Task: estimate the r2SCAN+rVV10 result for wurtzite GaN with Li on 16.7% of the cation sites and Ta on 16.7% of the cation sites (stress-free, one quasi-random Ga32Li8Ta8N48 cell, single domain).
Answer: elastic constant C33 without internal-strain relaxation 397 GPa

Q: What does r2SCAN+rVV10 give for Sc-doped wurtzite Zn0.67Mg0.33O with Sc on 8.33% of cation sites and charge-compensating vacancies on 4.17% of cation sites (stress-free, one quasi-random Zn26Mg16Sc4O48 cell, single domain)?
A: The elastic constant C33 without internal-strain relaxation is 264 GPa.